Calculated properties

[r2SCAN] CaNi₂As₂ [P4/nmm]: compression modulus = 110 GPa
[r2SCAN+rVV10] Na₂ZnPo₂ [Ibam]: cell volume per atom = 30 A^3/atom
[r2SCAN] Sr₂La₃Sb₃As [P6₃/mcm]: theoretical density = 5.83 g cm⁻³, cohesive energy (E_coh) = 4.28 eV atom⁻¹, DOS at E_F = 0.686 per eV per atom
[r2SCAN+rVV10] TlCr2SbO6 [R-3]: cell volume per atom = 15 A^3/atom